First-principles data

VTaTi$_{2}$N$_{2}$ (space group P4mm) by SevenNet-0 (machine-learned potential) (remark: doubtful: the cell and its end members may not have kept one structure) -> ΔH$_{mix}$ relative to TiVN (P4/nmm) and TiTaN (P4/nmm) 33.31 meV/atom